Computed values

* monoclinic indium gallium zinc oxide (InGaZnO4) in No. 10, Zn_i, Ga and Zn ordered in rows, charge +2, on the In site with 6 O at 2.17 to 2.23 Å, atom: O with 2 Zn at 1.94 to 2.13 Å and 2 In at 2.19 Å, 1.9 Å from the defect: PBEsol ΔSCF on r2SCAN geometries (remark: such values missed their lab check; metastable, as the same atoms form a lower defect) O 1s core-level shift relative to the same site in the perfect crystal 0.82 eV, O 1s core-level binding energy shift relative to the average over O sites in the perfect crystal 0.58 eV
* SiOCH, modeled as methylated amorphous SiO2 with 2.8 Si-CH3 and 1.4 OH per nm², reaction O-H* + Ta(NMe2)5 → O-Ta(NMe2)4* + HNMe2 (Ta(NMe2)5 = pentakis(dimethylamido)tantalum), 1.45 nm² cell, gas at 10 Pa: transition-state theory on HSE06-D3(BJ)//r2SCAN+rVV10 (remark: r2SCAN+rVV10 missed its lab check on sticking probabilities; one patch of a glass that a learned potential made; the slab may have a lower form) lg(k_rev/s⁻¹), T = 250 °C 8.6, log10 of the reactive uptake coefficient at 250 °C 0.0